Simulation summary

Zr_N in free-standing monolayer β-ZrNCl by r²SCAN+rVV10 (remark: depends on the cell's size; the carrier is lower when delocalised; the same atoms are lower as another defect; such values missed their lab check) -> acceptor ionization energy (-1/0) 2.96 eV, (-1/0) defect level below the bottom of the conduction band -0.77 eV, absolute (0/-1) transition level (vacuum level = 0) -3.99 eV